DFT results

compound & symmetry & theory & energy above hull [meV/atom] & cohesive energy [eV/atom] & density [g/cm³] \\
\hline
Rb2C6O4Br2·2H2O & P21/c, monoclinic & r2SCAN+rVV10 & 250 & 4.75 & 3.05 \\